DFT results

- chalcopyrite BeSnAs2 in I-42d: DFT (r2SCAN) V_zz(Be) -0.059 ×10²¹ V/m², η_Q(Be) 0.00, abs(C_Q) for Be 0.076 MHz, highest Be NQR frequency 0.038 MHz, V_zz(Sn) 1.33 ×10²¹ V/m², η_Q(Sn) 0.00
- BaPdScTe₃ in P2₁/m, monoclinic: r2SCAN+rVV10 V_zz(Ba) 3.37 ×10²¹ V/m², η_Q(Ba) 0.60, abs(C_Q) for Ba 19.2 MHz, highest Ba NQR frequency 10.2 MHz, V_zz(Pd) 7.66 ×10²¹ V/m², η_Q(Pd) 0.90
- Ra₃TiO₅ in I4/mcm, tetragonal: DFT (r2SCAN) V_zz(Ti) -2.06 ×10²¹ V/m², η_Q(Ti) 0.00, abs(C_Q) for Ti 12.3 MHz, highest Ti NQR frequency 2.63 MHz
- Rb3H2I in P-3m1: r2SCAN+rVV10 V_zz(H) -0.023 ×10²¹ V/m², η_Q(H) 0.00, abs(C_Q) for H 0.0016 MHz, highest H NQR frequency 0.0012 MHz, V_zz(I) 9.89 ×10²¹ V/m², η_Q(I) 0.00